Calculated properties

a single W adatom on Al(111) with Ta in a quarter of its top layer by transition-state theory on PBEsol with r²SCAN+rVV10's prefactor (remark: not checked against measurements; the adatom is metastable, as it's lower once it enters or rearranges the surface; the added element's arrangement is assumed; the prefactor is assumed, and may be tenfold off) → rate constant kex(25 °C) per path for exchange with a surface atom 2.1e-07 s⁻¹, rate constant kex(100 °C) per path for exchange with a surface atom 0.0015 s⁻¹, rate constant kex(250 °C) per path for exchange with a surface atom 36 s⁻¹, rate constant kex(400 °C) per path for exchange with a surface atom 9700 s⁻¹
a single Pb adatom on Cu(110) by transition-state theory on r²SCAN+rVV10 (remark: this method missed its lab check on barriers; the prefactor is assumed, and may be tenfold off) → rate constant kex(25 °C) per path for exchange with a surface atom 61000 s⁻¹, rate constant kex(100 °C) per path for exchange with a surface atom 1.7e+06 s⁻¹, rate constant kex(250 °C) per path for exchange with a surface atom 8e+07 s⁻¹, rate constant kex(400 °C) per path for exchange with a surface atom 6.6e+08 s⁻¹
a single Mg adatom on Fe(100) by transition-state theory on r²SCAN+rVV10 with RPBE's prefactor (remark: this method missed its lab check on barriers; the prefactor is assumed, and may be tenfold off) → rate constant kex(25 °C) per path for exchange with a surface atom 0.00052 s⁻¹, rate constant kex(100 °C) per path for exchange with a surface atom 0.78 s⁻¹, rate constant kex(250 °C) per path for exchange with a surface atom 3300 s⁻¹, rate constant kex(400 °C) per path for exchange with a surface atom 340000 s⁻¹